Ti$_{2}$B (Fd$\bar{3}$m, No. 227) by DFT-LDA => volume per atom 13.7 A^3/atom
Si$_{2}$SnGe (P31m, No. 157), -2% biaxial strain in the (0001) plane by PBE0 => computed minimum direct band gap 1.863 eV